DFT results

Cr3W3Ge2 [R32] | DFT (LDA) | density of states within about 0.2 eV of the Fermi level: 0.658 states/eV per atom
palladium iridium silicide PdIr2Si2 [P-3m1, trigonal] | PET-OMat-S (machine-learned potential) | elastic constant C44: 43.01 GPa | Poisson's ratio (Hill average): 0.385 | longitudinal speed of sound in a polycrystal: 4.696 km/s | transverse speed of sound in a polycrystal: 2.028 km/s | elastic Debye temperature: 278.1 K